Simulation summary

Calculations on CaSnSeO6 (space group P312) with HISS+SOC yield a lowest zone-center optical phonon frequency (negative if imaginary) of 144.3 cm-1.
Calculations on SbAlPAs (space group Cc) (lattice parameters set to TlAlPAs values) with r2SCAN yield a calculated bandgap energy of 0.00 eV.
With PBEsol, we obtain for tetrataenite (NiFe) (+1% (110) biaxial strain) (remark: without LO-TO splitting) a highest optical phonon frequency at Γ of 294 cm-1.
With r2SCAN+D3(BJ), we obtain for VNO$_2$F$_6$ (space group Cmmm) (at p = 4 GPa) (remark: doubtful) an atomic volume of 10.8 Å3/atom.
With CHGNet 0.3.0+D3(BJ) (machine-learned potential), we obtain for orthorhombic perovskite lanthanum gallium oxide (+1.5% (001) biaxial strain, out-of-plane dimension fixed) an energy difference ΔE with respect to the unstrained lattice of 5.886 meV/atom and a half-trace of the in-plane stress tensor (compression negative) of 4.774 GPa.
With HSE06, we obtain for Ga3Al2PAs4 (space group R3m) (-2.4% uniaxial strain along [11-20], other dimensions held) (remark: without LO-TO splitting) a highest optical phonon frequency at Γ of 398 cm-1.
Calculations on Sr$_2$RuN$_2$ (space group I4/mmm) with SCAN yield a formation energy per atom of -0.64 eV per atom.
Calculations on SrMg$_2$Cu$_2$ (space group Fmmm) with HSE06 yield a density of states N(E) averaged over approximately E$_F$ ± 0.4 eV of 0.439 states/eV per atom and a maximum phonon frequency at Γ (simulation cell) of 247.7 cm-1.
With r2SCAN+D3(BJ), we obtain for Ti2TaS5Se (space group P3m1) (at 3 GPa) a unit cell dimension a of 3.372 Å, a length of lattice vector c of 16.79 Å, a calculated density of 5.184 g cm⁻³, an average nearest-neighbor distance of 2.431 Å, a smallest first-neighbour distance of titanium of 2.398 Å and a longest Ti–neighbour distance in the first coordination sphere of 2.408 Å.
Calculations on Pt3Rh (space group Pm-3m) (at 6 GPa) with r2SCAN (remark: without LO-TO splitting) yield a highest optical phonon frequency at Γ of 215 cm-1.
Calculations on In5As4Sb (space group Imm2) with r2SCAN+D3(BJ)-ATM yield a formation energy per atom of -0.33 eV per atom.
Calculations on MgY2Cu (space group P4/mmm) with HSE06 yield an atomic volume of 24.8 Å3/atom.
With r2SCAN+D3(BJ), we obtain for MgAl2Se4 (space group I-42m) a m$_e$* of 0.22 m0.
With optB88-vdW, we obtain for ordered GeI$_{0.5}$Br$_{1.5}$ (space group P$\bar{3}$m1) a calculated bandgap energy of 1.93 eV.
Calculations on BaAs$_2$B$_2$O$_7$ (space group R32) with r2SCAN yield a lowest zone-center optical phonon frequency (negative if imaginary) of 60.48 cm-1, an orientation-averaged phonon thermal conductivity at 300 K of 2.593 W/(m K), a κ$_{lat}$ ⊥ c at 300 K of 3.450 W/(m K) and a lattice thermal conductivity (κ$_{xx}$ + κ$_{yy}$ + κ$_{zz}$)/3 at 300 K with one isotope per element of 2.593 W/(m K).
Calculations on Mg$_3$Ir$_2$RhSn$_3$ (space group P$\bar{6}$2m) with PET-OMAD-S (machine-learned potential) yield a bulk modulus B of 120 GPa.